PET-OMAD-S (machine-learned potential) gives ordered Ta2.5Nb0.5Sb in P-4m2, tetragonal (-1% biaxial strain in the (001) plane) a volume of 17.7 Å³/atom.
WC gives CaCdAsI in Pmm2, orthorhombic a volume of 36.3 Å³/atom.